Task: estimate the r²SCAN result for HfZrRe4 (space group P63mc).
Answer: formation energy -0.45 eV/atom

Task: estimate the MACE-MPA-0 (machine-learned potential) result for a neutral In vacancy (site 1 of 3) in Ba2Zn3In4Sn (space group P-4m2) (30-atom cell, from the pure elements).
Answer: formation energy 1.10 eV